Calculated properties

Task: estimate the PBE+D3(BJ) result for ordered TlAlS0.5Se1.5 [P3m1, no. 156].
Answer: mean electron effective mass 0.10 electron masses